Compound	Space group	Functional	E_form [eV atom⁻¹]	expt.
Gd4C2I5	Immm	r2SCAN meta-GGA	-1.22	-
strontium zinc selenide Sr3ZnSe4	P-43m	r²SCAN+rVV10	-1.63	-
titanium tantalum silicide TiTaSi	Fmmm	r2SCAN meta-GGA	-0.69	-
cobalt aluminum oxide CoAl3O6	R3	HSE06 hybrid DFT	-2.68	-
tungsten manganese phosphide WMnP2	P21/m	r2SCAN meta-GGA	-0.51	-
MgSO4·H2O	C2/c	r²SCAN+rVV10	-1.84	formation enthalpy = -1602.1 kJ/mol for MgSO4(H2O) (kieserite, 298 K)
titanium molybdenum silicide Ti3Mo2Si3	Amm2	r2SCAN meta-GGA	-0.62	-
strontium chromium oxide SrCr2O4	Pmmn	r2SCAN meta-GGA	-2.68	-